Computed values

non-crystalline SiO$_2$ bearing 4.1 fluorine atoms per nm², etch step (*O)3SiF + FNO(g) → (*O)2SiF2 + *ONO (FNO breaking the Si-O back bond), Si center, neighbors before reaction F (1.56 Å), O (1.61 Å), O (1.62 Å) and O (1.64 Å), scission of the 1.64 Å bond, 1.45 nm² cell | r2SCAN+rVV10 (remark: one patch of a glass that a learned potential made; one site of one small amorphous model; the surface is metastable, as it has a lower form) | ZPE correction to the activation energy from the adsorbed state -0.01 eV | zero-point energy correction to the TS energy with respect to the isolated reactants 0.03 eV | ΔZPE for reactant adsorption 0.04 eV | zero-point energy correction to the reaction energy relative to the separated reactants 0.02 eV